Formula  Space group  Theory  Result
Sr2CuAgP2  P-6m2, hexagonal  SCAN  calculated smallest direct gap 0.619 eV
CoAsS4  C2/m, monoclinic  r²SCAN+rVV10  average of the 6 shortest interatomic distances from the Co site 2.259 Å